{"formula": "YZrZn2(1 1 0) surface", "sg": "No. 225", "case": "thickness t = 4.8 Å", "xc": "r2SCAN meta-GGA", "mean nearest-neighbour distance [Å]": 2.759, "separation of the film's two opposite outermost atomic planes [Å]": 3.392, "minimum nearest-neighbour distance [Å]": 2.567}
{"formula": "Ba2PN3", "sg": "P-1", "case": "(001) surface, 6.3 Å film", "xc": "HSE06 hybrid DFT", "mean nearest-neighbour distance [Å]": 1.957, "separation of the film's two opposite outermost atomic planes [Å]": 5.474, "minimum nearest-neighbour distance [Å]": 1.615}
{"formula": "Hf3TaRh2", "sg": "P4/mmm", "case": "(110) surface, 6.9 Å film", "xc": "r2SCAN meta-GGA", "mean nearest-neighbour distance [Å]": 2.738, "separation of the film's two opposite outermost atomic planes [Å]": 4.790, "minimum nearest-neighbour distance [Å]": 2.611}
{"formula": "Zr2TiRh3(0 0 1) surface", "sg": "No. 71", "case": "thickness t = 14.6 Å", "xc": "r2SCAN meta-GGA", "mean nearest-neighbour distance [Å]": 2.646, "separation of the film's two opposite outermost atomic planes [Å]": 12.23, "minimum nearest-neighbour distance [Å]": 2.566}
{"formula": "ZrTi5(10-10) surface", "sg": "No. 189", "case": "thickness t = 13.3 Å", "xc": "r2SCAN meta-GGA", "mean nearest-neighbour distance [Å]": 2.863, "separation of the film's two opposite outermost atomic planes [Å]": 11.80, "minimum nearest-neighbour distance [Å]": 2.812}
{"formula": "YFe4Si2(1 0 0) surface", "sg": "No. 136", "case": "thickness t = 10.5 Å", "xc": "DFT (PBEsol)", "mean nearest-neighbour distance [Å]": 2.358, "separation of the film's two opposite outermost atomic planes [Å]": 10.12, "minimum nearest-neighbour distance [Å]": 2.242}
{"formula": "Fr2ThI6(0001) surface", "sg": "No. 164", "case": "thickness t = 13.7 Å", "xc": "HSE06 hybrid DFT", "mean nearest-neighbour distance [Å]": 3.303, "separation of the film's two opposite outermost atomic planes [Å]": 10.76, "minimum nearest-neighbour distance [Å]": 3.055}
{"formula": "PdZn5(1 1 0) surface", "sg": "No. 38", "case": "thickness t = 5.8 Å", "xc": "DFT (PBEsol)", "mean nearest-neighbour distance [Å]": 2.533, "separation of the film's two opposite outermost atomic planes [Å]": 4.502, "minimum nearest-neighbour distance [Å]": 2.443}
{"formula": "Cs2NaTiF6", "sg": "Fm-3m", "case": "(110) surface, 9.3 Å film", "xc": "r2SCAN meta-GGA", "mean nearest-neighbour distance [Å]": 2.198, "separation of the film's two opposite outermost atomic planes [Å]": 8.606, "minimum nearest-neighbour distance [Å]": 1.892}
{"formula": "Mg2LaZn2Sn2(11-20) surface", "sg": "No. 166", "case": "thickness t = 7.0 Å", "xc": "r2SCAN meta-GGA", "mean nearest-neighbour distance [Å]": 2.835, "separation of the film's two opposite outermost atomic planes [Å]": 4.981, "minimum nearest-neighbour distance [Å]": 2.638}
{"formula": "Y4PdAg2Ga(10-10) surface", "sg": "No. 166", "case": "thickness t = 4.3 Å", "xc": "r2SCAN meta-GGA", "mean nearest-neighbour distance [Å]": 2.903, "separation of the film's two opposite outermost atomic planes [Å]": 3.400, "minimum nearest-neighbour distance [Å]": 2.728}
{"formula": "Sr5Mg", "sg": "R32", "case": "(10-10) surface, 8.1 Å film", "xc": "DFT (PBEsol)", "mean nearest-neighbour distance [Å]": 3.611, "separation of the film's two opposite outermost atomic planes [Å]": 6.785, "minimum nearest-neighbour distance [Å]": 3.520}
{"formula": "Y4ScAu5(1 1 0) surface", "sg": "No. 123", "case": "thickness t = 9.9 Å", "xc": "r2SCAN meta-GGA", "mean nearest-neighbour distance [Å]": 2.917, "separation of the film's two opposite outermost atomic planes [Å]": 7.777, "minimum nearest-neighbour distance [Å]": 2.788}
{"formula": "ZrPtGa2(0 0 1) surface", "sg": "No. 62", "case": "thickness t = 4.9 Å", "xc": "r2SCAN meta-GGA", "mean nearest-neighbour distance [Å]": 2.577, "separation of the film's two opposite outermost atomic planes [Å]": 3.499, "minimum nearest-neighbour distance [Å]": 2.520}
{"formula": "Ta2Ru3Al(1 0 1) surface", "sg": "No. 123", "case": "thickness t = 5.9 Å", "xc": "r2SCAN meta-GGA", "mean nearest-neighbour distance [Å]": 2.494, "separation of the film's two opposite outermost atomic planes [Å]": 4.620, "minimum nearest-neighbour distance [Å]": 2.443}
{"formula": "BeCd4Te5(1 0 0) surface", "sg": "No. 44", "case": "thickness t = 4.4 Å", "xc": "HSE06 hybrid DFT", "mean nearest-neighbour distance [Å]": 2.605, "separation of the film's two opposite outermost atomic planes [Å]": 3.023, "minimum nearest-neighbour distance [Å]": 2.349}
{"formula": "BaPt2Zn2", "sg": "I4/mmm", "case": "(100) surface, 6.5 Å film", "xc": "r2SCAN meta-GGA", "mean nearest-neighbour distance [Å]": 2.687, "separation of the film's two opposite outermost atomic planes [Å]": 4.249, "minimum nearest-neighbour distance [Å]": 2.516}
{"formula": "CaHgBr2(11-20) surface", "sg": "No. 166", "case": "thickness t = 4.1 Å", "xc": "HSE06 hybrid DFT", "mean nearest-neighbour distance [Å]": 2.993, "separation of the film's two opposite outermost atomic planes [Å]": 2.872, "minimum nearest-neighbour distance [Å]": 2.757}
{"formula": "EuCrO4(1 0 0) surface", "sg": "No. 141", "case": "thickness t = 10.9 Å", "xc": "DFT (PBEsol)", "mean nearest-neighbour distance [Å]": 1.776, "separation of the film's two opposite outermost atomic planes [Å]": 9.864, "minimum nearest-neighbour distance [Å]": 1.624}
{"formula": "ScInZnSe3(1 1 0) surface", "sg": "No. 63", "case": "thickness t = 3.7 Å", "xc": "HSE06 hybrid DFT", "mean nearest-neighbour distance [Å]": 2.493, "separation of the film's two opposite outermost atomic planes [Å]": 2.518, "minimum nearest-neighbour distance [Å]": 2.322}
{"formula": "MgAg8In2", "sg": "C2/m", "case": "(110) surface, 8.1 Å film", "xc": "r2SCAN meta-GGA", "mean nearest-neighbour distance [Å]": 2.827, "separation of the film's two opposite outermost atomic planes [Å]": 7.125, "minimum nearest-neighbour distance [Å]": 2.723}
{"formula": "Y2PtSi(0 0 1) surface", "sg": "No. 11", "case": "thickness t = 21.9 Å", "xc": "r2SCAN meta-GGA", "mean nearest-neighbour distance [Å]": 2.788, "separation of the film's two opposite outermost atomic planes [Å]": 20.62, "minimum nearest-neighbour distance [Å]": 2.643}
{"formula": "palladium tetrafluoride (PdF4)", "sg": "No. 43", "case": "(1 0 0)-oriented surface, thickness t = 11.5 Å", "xc": "DFT (PBEsol)", "mean nearest-neighbour distance [Å]": 1.886, "separation of the film's two opposite outermost atomic planes [Å]": 11.25, "minimum nearest-neighbour distance [Å]": 1.842}
{"formula": "ordered CdS0.5Se0.5(11-20) surface", "sg": "No. 156", "case": "thickness t = 4.2 Å", "xc": "r2SCAN meta-GGA", "mean nearest-neighbour distance [Å]": 2.500, "separation of the film's two opposite outermost atomic planes [Å]": 2.712, "minimum nearest-neighbour distance [Å]": 2.468}